{"formula": "6-cation-layer rutile (P42/mnm) TiO2(110) slab in vacuum", "case": "2×1 cell, bare, doped with 1 N for O and 1 F for O per 38 Å² cell, dopants in the middle layers", "xc": "r2SCAN+rVV10", "remark": "not checked against measurements", "minimum F–N distance [Å]": 3.94, "mean bond-vector change far from the dopant atoms [Å]": 0.01}